First-principles data

compound & symmetry & case & theory & remark & result \\
\hline
InGaZnO4 & P2/m & Li on Zn's site next to a vacancy of Zn, an ordered alloy & HSE06 & the host may rearrange around Li_Zn–v_Zn(0); the host may rearrange around v_Zn(+1); a lower state of v_Zn(+1) may be missing & complex binding energy (isolated defects minus complex) for p-type limit, EF = Ev -0.08 eV \\
ferroelectric orthorhombic HfO2 & - & Ti–O complex (Ti_Hf–O_i) & HSE06 & the host may rearrange around Ti_Hf(+2); the host may rearrange around O_i(+2) & complex binding energy (isolated defects minus complex) for Fermi level at the host's own trapped hole's level 0.25 eV \\
β-Ga2O3 & C2/m & Be on Ga's site next to a vacancy of Ga & r2SCAN & Be_Ga–v_Ga(0) can rearrange into a lower defect; Be_Ga–v_Ga can rearrange into a lower defect; v_Ga(+1) can rearrange into a lower defect; the host may rearrange around v_Ga(+1); v_Ga can rearrange into a lower defect & complex binding energy (isolated defects minus complex) for Be_Ga⁻ + v_Ga⁺ → (Be_Ga-v_Ga)⁰ 0.06 eV \\
β-Si3N4 & - & Al–Ti complex (Al_Si–Ti_Si) & r2SCAN & - & complex binding energy (isolated defects minus complex) for Al_Si⁻ + Ti_Si⁰ → (Al_Si-Ti_Si)⁻ 0.01 eV; complex binding energy (isolated defects minus complex) for Al_Si⁻ + Ti_Si⁻ → (Al_Si-Ti_Si)²⁻ -0.65 eV \\